First-principles data

## PdTl$_2$Br$_6$ (Fm$\bar{3}$m)
PET-MAD-S 1.6 (machine-learned potential) results
average volume per atom: 30 Å³ per atom

## CaAsSe$_3$ (P1), Sb atom occupying a Se lattice site (Sb$_{\mathrm{Se}}$) (site 4 of 6), 1/18 substitution
HSE06 hybrid DFT results
substitution energy: 1.5 eV

## Ga5P3As2 (Imm2), (010) surface, 9.8 Å film
rSCAN results
remark: doubtful: it includes the strain energy of another functional's geometry
surface energy: 0.7 J/m²

## Pt$_2$CuAl (P4/mmm), In atom occupying a Pt lattice site (In$_{\mathrm{Pt}}$), 1/16 substitution
PET-OMAD-S (machine-learned potential) results
substitution energy: 1.6 eV

## 1T-NbS$_2$
HLE17 results
DOS within ~0.4 eV of E$_F$: 0.600 states/eV per atom

## Ba$_8$AgAs$_5$ (I$\bar{4}$), Ge atom occupying an As lattice site (Ge$_{\mathrm{As}}$) (site 1 of 2), doped with 20% germanium
MS1 results
M$_{tot}$ per cell: 1 μB

## SrSiO3 (R-3m)
DFT (PBEsol) results
remark: doubtful: two programs disagree under PBEsol
directionally averaged hole effective mass (harmonic mean): 1.334 m0

## ZrSe2Br2 (P-1), neutral Se vacancy (site 1 of 2), 30-atom cell
r2SCAN+D3(BJ) results
maximum change in position of a host atom: 1.132 Å

## K2SBr5Cl (I4mm)
PET-MAD-S 1.6+D3(BJ) (machine-learned potential) results
average volume per atom: 29 Å³ per atom

## CaAgBi (Cmc2$_1$), Mg atom occupying an Ag lattice site (Mg$_{\mathrm{Ag}}$), 1/8 substitution
MS1 results
remark: doubtful: it includes the strain energy of another functional's geometry
substitution energy: 0.6 eV

## RhAg$_2$F$_8$(100) surface (C2/m), film thickness 9.6 Å
HISS results
largest on-site spin moment: 0.727 μB

## Ti$_4$Hf$_3$C$_3$N$_4$ (I4mm), O atom occupying a N lattice site (O$_{\mathrm{N}}$) (site 2 of 4), doped with 25% oxygen
r2SCAN meta-GGA results
DOS within ~0.4 eV of E$_F$: 0.332 states/eV per atom